First-principles data

RbMo(SO4)2 (P-3) (at 300 K) was studied in r2SCAN+U, where its cutoff frequency for 50% of the phonon heat transport equals 47 cm⁻¹ and its cutoff frequency for 90% of the phonon heat transport equals 272 cm⁻¹.
A15 V3Ga was studied in DFT (r2SCAN), where its rms vibrational amplitude of vanadium along a single axis at T = 298 K equals 0.072 Å and its rms vibrational amplitude of gallium along a single axis at T = 298 K equals 0.069 Å.
NaOCN (R3m) was studied in DFT (r2SCAN), where its electron Fröhlich coupling constant equals 3.32, its stabilisation energy of the electron polaron equals 146 meV, its m*_pol (electron) equals 1.4 m0, its hole Fröhlich coupling constant equals 7.54 and its effective longitudinal optical phonon frequency equals 41 meV.
Sc3BO6 (Cmc2_1) was studied in DFT (r2SCAN), where its rms vibrational amplitude of scandium along a single axis at T = 0 K equals 0.040 Å, its rms vibrational amplitude of boron along a single axis at T = 0 K equals 0.050 Å and its rms vibrational amplitude of oxygen along a single axis at T = 0 K equals 0.052 Å.